| Formula | Space group | System | Functional | Remark | Result | measured |
|---|---|---|---|---|---|---|
| CuPdLa2Ge2 | P-6m2 | at 1.5 GPa | HSE | - | calculated band gap 0.00 eV | - |
| Mo2CuAl | I4/mmm | - | GGA-PBEsol | - | lowest optical phonon at the zone centre (negative if imaginary) 144.7 cm⁻¹ | - |
| TiZr3P2Te4 | Pm | on the lattice of Zr3TiP2Se4 | vdW-DF2 | - | density of states within about 0.2 eV of the Fermi level 0.460 states/eV per atom | - |
| AlNiCrTi | F-43m | -1.2% uniaxial strain along [001] | HSE | without LO-TO splitting | highest zone-center phonon frequency 322 cm⁻¹ | - |
| HfO2 | Pbca | - | HSE | - | calculated band gap 5.97 eV | HfO2 (monoclinic, P21/c): band gap = 6.0 eV (approximate) |
| Ca3SSe2 | P-3m1 | at 1 GPa | PET-OMat-S+D3(BJ) (machine-learned potential) | - | mean lattice thermal conductivity at 300 K 9.898 W/(m K); lattice thermal conductivity across the c axis at 300 K 10.33 W/(m K); lattice thermal conductivity along the c axis at 300 K 9.034 W/(m K); mean lattice thermal conductivity at 300 K with a single isotope of each element 10.47 W/(m K) | - |
| TaBa2NaO5 | Immm | - | MACE-MPA-0 (machine-learned potential) | doubtful: the cell is unstable against strain in DFT | bulk modulus 79 GPa | - |
| Zn2SrBaGe2 | P-3m1 | - | HSE | - | calculated band gap 0.00 eV | - |
| Y2SiMoO8 | I-4 | - | r²SCAN | - | volume 11.6 Å³ per atom | - |
| ZrHfSe2Te2 | P-3m1 | +1% biaxial strain in the (0001) plane | HSE12 | - | density of states within about 0.2 eV of the Fermi level 0.124 states/eV per atom | - |
| Co4NbSc | F-43m | +2% biaxial strain in the (110) plane, other dimensions held | GGA-PBEsol | - | density of states within about 0.2 eV of the Fermi level 1.344 states/eV per atom; energy relative to the unstrained cell 15.20 meV/atom; mean in-plane stress, positive in tension 9.173 GPa | - |
| Al5RuTi2 | Cmmm | - | r²SCAN | - | density of states within about 0.2 eV of the Fermi level 0.609 states/eV per atom | - |
| InCu4Sr | F-43m | - | MS-PBEl | - | density of states within about 0.2 eV of the Fermi level 0.443 states/eV per atom | - |
| RbBrF2 | P6_3/mmc | - | r²SCAN | - | static dielectric constant 5.1 | - |
| WMo | Cmmm | on the lattice of TaMo | SCAN+rVV10 | - | calculated band gap 0.00 eV | - |
| La4O4TeS | Cmmm | - | r²SCAN | - | formation energy -3.33 eV per atom | - |